First-principles data

WC gives iron diboride (space group P6/mmm, hexagonal) a magnetic moment of 0.22 Bohr magnetons per atom.
LDA predicts that NbCoNi<sub>2</sub>Al<sub>4</sub> (space group P4/mmm, tetragonal) has a magnetic moment of 0.10 Bohr magnetons per atom.
rMS-RPBEl predicts that MnPtPd<sub>2</sub> (space group P4/mmm, tetragonal) has a magnetic moment of 1.12 Bohr magnetons per atom.
WC predicts that Fe<sub>3</sub>CoAl<sub>4</sub> (space group P4/mmm, tetragonal) (pressurized to 4 GPa) has a magnetic moment of 0.22 Bohr magnetons per atom.
OFR2 gives FeCo4Ga5 (space group P4/mmm) a magnetic moment of 0.19 Bohr magnetons per atom.
HSE06 gives Cs<sub>2</sub>CaMn<sub>2</sub>Te<sub>4</sub> (space group C2/m, monoclinic) (lattice fixed to that of Cs<sub>2</sub>CaCd<sub>2</sub>Te<sub>4</sub>) a magnetic moment of 1.11 Bohr magnetons per atom.
rev-vdW-DF2 predicts that VMoS<sub>2</sub>Te<sub>2</sub> (space group R3m, rhombohedral) has a magnetic moment of 0.12 Bohr magnetons per atom.
r2SCAN predicts that AgNi<sub>2</sub>IO<sub>6</sub> (space group R3, rhombohedral) (biaxial ε<sub>∥</sub> = -2%, (0001) plane) (remark: not the ground state) has a magnetic moment of 0.40 Bohr magnetons per atom.